Calculated properties

Calculations on interstitial H in amorphous In-Al-Zn oxide (In:Al:Zn = 3:1:2) (154-atom sample no. 1, Fermi level at the conduction band minimum, against ½H2) with r²SCAN (remark: a learned potential made the glass; the activation energy is too high, to judge by measurements on In-Ga-Zn oxides) yield a ΔEf(min) + ΔEm(long-range) for charge state +1 of 0.13 eV.
Calculations on the reaction Si2Cl6 → SiCl3* + SiCl3* (dissociative adsorption; SiCl3 = trichlorosilyl) on bare InAs(110) (1.57 nm² cell) with r²SCAN+rVV10 (remark: not checked against measurements) yield an adsorption energy before reaction (negative if bound) of -0.83 eV and an E_rxn (product vs. separated reactants) of -1.38 eV.
Calculations on the reaction CH4* → CH3* + H* on Si-terminated NiSi2(111) precovered with 5.2 CH3 per nm² (periodic surface cell of 1.15 square nanometres) with harmonic transition-state theory on optB88-vdW//rev-vdW-DF2 (remark: the same calculation in rev-vdW-DF2 missed its lab check on clean surfaces' barriers) yield a log₁₀ of the forward rate constant kf (s⁻¹) at 200 °C of -8.1, a log₁₀ of the forward rate constant kf (s⁻¹) at 300 °C of -4.9, a log₁₀ of the forward rate constant kf (s⁻¹) at 400 °C of -2.7, a log10 of the reverse rate coefficient in s⁻¹ per surface site at 300 °C, for unit coverages of the reacting species of -3.2 and a log10(reaction probability per collision from the gas) at 300 °C, site blocking by the layer ignored of -15.7.
With optB88-vdW//rev-vdW-DF2, we obtain for the reaction SiHI2* → SiI2* + H* on Si-terminated Mo3Si(110) precovered with 4.4 Cl per nm² (1.35 nm² cell) (remark: the same calculation in rev-vdW-DF2 missed its lab check on clean surfaces' barriers; the layer rearranges into a higher form than its reference, and a lower one may exist) an Ea from the adsorbed reactant of 0.51 eV.
With r²SCAN, we obtain for a gallium-for-beryllium substitution in alpha-BeO (net charge -1 e) a Ga off-centering distance d_off of 0.13 angstrom.
Calculations on Hf(HPO4)(H2PO4)(OH)3(H2O)²⁻ (aq) (distorted octahedral, singlet, ligand bound by 2 phosphoryl O, protonated at phosphoryl O ×3; ligand, in any protonation state: phosphate) with B3LYP-D4/C-PCM with no outer waters yield a shortest Hf–phosphoryl O bond distance of 2.110 angstrom, a longest Hf–O(phosphoryl) bond length of 2.165 angstrom, a shortest distance from Hf to a coordinated hydroxide oxygen of 2.013 angstrom, a longest Hf–OH bond length of 2.097 angstrom and a d(Hf–OH2) of 2.351 angstrom.
With HSE06, we obtain for copper substituting for indium near the interface of amorphous HfO2 on amorphous In3GaZn2O8 (z = 0.6 Å into a-In3GaZn2O8 (z = 0 at interface 2), bonding neighbors: 6 O) (remark: one site in one model; a broken-symmetry spin state) a net magnetic moment (spin only) in charge state +2 of 0.00 μ_B, a minimum bond length at the Cu atom (Cu–O bond), charge state +2 of 1.912 angstrom, an IAO partial charge on Cu (charge state +2) of 1.31 e and a largest atomic Hirshfeld spin population, on Cu, charge state +2 of -0.66 μ_B.
With HSE06 on r²SCAN geometries, we obtain for a Ga atom (bonded to 4 O; 3.19 Å from the defect) at interstitial H (charge +1; as a hydroxyl; nearest metals Zn at 2.4 Å, Zn at 2.4 Å, Zn at 2.4 Å, Ga at 2.6 Å and Zn at 2.8 Å) in amorphous Ga-Zn oxide (Ga:Zn = 1:2) (remark: such values missed their lab check; a learned potential made the glass; includes a lasting rearrangement of the glass) a ⁷¹Ga C_Q of -19.8 MHz.